Simulation summary

Q: What does r²SCAN + Boltzmann transport with a constant mean free path give for VRh (space group P4/mmm) (r2SCAN structure) (remark: this method missed its lab check; the lattice has imaginary phonons at 295 K in one or more functionals)?
A: The ordinary weak-field Hall coefficient at 295 K (negative if electron-like) (field along a) is 0.912 ×10⁻¹⁰ m³/C, the ordinary weak-field Hall coefficient at 295 K (negative if electron-like) (field along c) is 0.400 ×10⁻¹⁰ m³/C and the ordinary weak-field Hall coefficient at 295 K (negative if electron-like) (averaged over directions) is 0.741 ×10⁻¹⁰ m³/C.

Q: What does ωB97X-D3(BJ) give for gaseous SnCl2(OH) (name: dichloro(hydroxo)tin)?
A: The shortest Sn-Cl distance (center to ligand) is 2.315 Å, the longest Sn-Cl distance (center to ligand) is 2.330 Å, the Sn-O distance is 1.957 Å, the Cl-Sn-Cl angle is 109 degrees, the smallest Cl-Sn-O angle is 105 degrees and the largest Cl-Sn-O angle is 106 degrees.

Task: estimate the ωB97M(2) with measured sublimation enthalpies and rev-vdW-DF2's formation energy of the solid result for the reaction Co(acac)3(g) + Si2H6(g) → CoSi2(s) + 2 CH3CCH(g) + 3 CH2CO(g) + 3 CO(g) + 13/2 H2(g) (acac: acetylacetonate) (remark: the same calculation in ωB97M-V missed its lab check).
Answer: reaction enthalpy at 298 K 9.69 eV

Q: What does scalar-relativistic CCSD(T) give for a two-atom system of uncharged O and Rb in free space (lowest electronic state found, relative to the separate atoms) (remark: not checked against measurements)?
A: The interaction energy (0.45 Å apart) is 848.9 eV, the interaction energy (0.5 Å apart) is 631.3 eV, the interaction energy (0.6 Å apart) is 369.0 eV, the interaction energy (0.7 Å apart) is 219.6 eV, the interaction energy (0.8 Å apart) is 128.9 eV and the interaction energy (0.9 Å apart) is 75.26 eV.

Q: What does HSE06 give for Sb on Sc's site in ScAl7N8 (space group Cm) (an ordered alloy, with the pure elements as reservoirs) (remark: a hybrid suits this metal reservoir poorly; not checked against measurements)?
A: The formation energy with Fermi level in mid gap is 5.69 eV, the most stable charge with Fermi level in mid gap is 2 e, the formation energy with Fermi level at valence band top (charge +2) is 0.31 eV, the formation energy with Fermi level at valence band top (charge 0) is 7.25 eV, the formation energy with Fermi level at valence band top (charge -1) is 12.11 eV and the formation energy with Fermi level at valence band top (charge -2) is 17.13 eV.

Q: What does optB88-vdW//rev-vdW-DF2 give for C2H5 adsorbed on W(110) (remark: the same calculation in rev-vdW-DF2 missed its lab check)?
A: The formation energy (against CH4(g) and H2(g)) is 0.51 eV.

Q: What does HSE06 on r²SCAN geometries give for an O atom (bonded to 3 Ga; 3.63 Å from the defect) at an O vacancy holding two H (charge +2; as one H on metal and a hydroxyl; the missing O was bonded to 4 Ga; nearest metals Ga at 1.8 Å, Ga at 2.1 Å, Ga at 2.2 Å, Ga at 2.4 Å and Ga at 3.3 Å) in glassy Ga2O3 (remark: such values missed their lab check; a learned potential made the glass)?
A: The quadrupole coupling C_Q of ¹⁷O is 5.53 MHz.

Task: estimate the r²SCAN with half a core hole result for an O atom (neighbours Ga at 1.79 Å (which has 4 O), Zn at 1.89 Å (4 O), Zn at 1.97 Å (5 O)) in amorphous In-Ga-Zn oxide (In:Ga:Zn = 1:3:6) (defect-free, quenched sample 2, 1 eV broadening, energy scale calibrated to ZnO's measured peak) (remark: such values missed their lab check; a learned potential made the glass).
Answer: onset of the O K-edge absorption (where the cross-section reaches 0.25 Mb) 532.35 eV, centroid of the O K-edge absorption (over 528 to 548 eV) 539.03 eV, peak energy of the O K-edge absorption (1st of 2 peaks) 536.3 eV and peak energy of the O K-edge absorption (2nd of 2 peaks) 541.6 eV

Q: What does optB88-vdW on rev-vdW-DF2 geometries give for an ordered monolayer of the alkyne C8H6 (R-C≡CH → RCC* + ½ H2, R = phenyl) on bare Mo(110) surface (4.09 molecules per nm², 2 per cell) (remark: this kind of calculation missed its lab check; such changes were mostly too negative; noisy by about 0.05 eV)?
A: The change in work function on coating is -0.73 eV.

Q: What does transition-state theory on rev-vdW-DF2//r²SCAN+rVV10 give for MoCl5 adsorbed on a full inhibitor layer of (dimethylamino)trimethylsilane (bound by SiMe3(NMe2) + H* → SiC3H9* + C2H7N; 3.4 per nm²), less one molecule per cell, on non-crystalline TiO2 with 4.1 surface OH groups per square nanometer (1.46 nm² cell) (remark: not checked against measurements; one patch of a glass that a learned potential made; with estimated vibrations)?
A: The log10 of the rate constant of molecular desorption in s⁻¹ (250 °C) is 12.2.

Task: estimate the r2SCAN result for the 36 Ga atoms in amorphous indium gallium zinc oxide with an atomic ratio of In:Ga:Zn = 1:2:1 (defect-free, quenched sample 1) (remark: not checked against measurements; a learned potential made the glass).
Answer: mean initial-state Ga 1s binding-energy shift (of the 18 bonded to 4 O, relative to the mean of all) -0.02 eV and mean initial-state Ga 1s binding-energy shift (of the 17 bonded to 5 O, relative to the mean of all) 0.00 eV

Task: estimate the optB88-vdW//r²SCAN+rVV10 result for the reaction [C2H3O2]* + Ru(tmm)(CO)3 → [C2H3O2]Ru(tmm)(CO)2* + CO (Ru(tmm)(CO)3 = tricarbonyl(trimethylenemethane)ruthenium) at a full inhibitor layer of acetic acid (bound by AcOH + OH* → C2H3O2* + H2O; 3.4 per nm²) on non-crystalline SiO2 with 4.1 surface OH groups per square nanometer (1.45 nm² cell) (remark: not checked against measurements; an unconfirmed saddle; one patch of a glass that a learned potential made; the slab has a lower form).
Answer: transition-state energy (relative to the separated reactants) 1.01 eV and activation barrier (from the adsorbed state) 1.81 eV